Compound, Symmetry, Case, Method, Remark, Result
low quartz (silica), -, "interstitial Pt atom (Pt_i), total magnetic moment 0 μB for q = 0 and 1 μB for q = -1", r²SCAN, one charge is never the lowest (negative U); one vibration describes it poorly; such values missed their lab check, dimensionless Huang–Rhys coupling constant S for the defect relaxing in charge state 0 from its charge -1 geometry 120; effective phonon frequency ħΩ for charge state 0 in the 0/-1 configuration coordinate diagram 14 meV; effective phonon frequency ħΩ for charge state -1 in the 0/-1 configuration coordinate diagram 12 meV; emission linewidth at 0 K for hole capture by the -1 charge state 0.53 eV
monoclinic hafnia, "P21/c, No. 14", "Na replacing Hf (Na_Hf), total magnetic moment 0 μB for q = -1 and 1 μB for q = -2", HSE06, one charge is never the lowest (negative U); one vibration describes it poorly; from an extrapolated curve; such values missed their lab check, dimensionless Huang–Rhys coupling constant S for the defect relaxing in charge state -1 from its charge -2 geometry 49
beta-silicon nitride, "P63/m, No. 176", "Se replacing N (Se_N), N site surrounded by 3 Si atoms averaging 1.73 Å away, m_tot(q = +1) = 0 μB, m_tot(q = 0) = 1 μB, q = +1 not in its ground-state configuration", HISS, one charge is never the lowest (negative U); one vibration describes it poorly; from an extrapolated curve; such values missed their lab check, dimensionless Huang–Rhys coupling constant S for the defect relaxing in charge state 0 from its charge +1 geometry 59